First-principles data

zinc-blende GaP (F-43m, cubic), Ge-for-Ga substitution, q = +1 / DFT-r2SCAN / germanium–phosphorus distance for the 4 closest phosphorus neighbors: 2.35 angstrom / Ge–P bond-stretching stiffness for each of the 4 P atoms closest to Ge: 7.0 eV/Å²